DFT results

tetragonal zinc tantalate(100) (P4_2/mnm), thickness t = 7.1 Å
functional: PBEsol
ionization energy: 7.45 eV

tetragonal AgRaPoF(100) (P4/nmm), thickness t = 4.7 Å
functional: HSE06
ionization energy: 4.03 eV

monoclinic In3BiTe6 (P2_1/m), 2D form, 2 ML
functional: HSE06+D3(BJ)
ionization energy: 4.68 eV

Sn2GeSiO8 (Imm2), (100) surface, 9.7 Å film
functional: PBEsol
ionization energy: 7.26 eV

hexagonal magnesium oxide(11-20) (P6_3mc), thickness t = 8.1 Å
functional: TM
ionization energy: 5.52 eV
measured: MgO (Fm-3m): ionisation energy 9.1 eV (UPS)

tetragonal cadmium silicon phosphide(110) (I-42d), thickness t = 14.0 Å
functional: PBEsol
ionization energy: 5.53 eV

monoclinic beryllium diphosphide(001) (P2_1/c), thickness t = 3.4 Å
functional: HSEsol
ionization energy: 5.88 eV

LiMgBN2 (I-4m2), (100) surface, 3.8 Å film
functional: PBEsol
ionization energy: 4.78 eV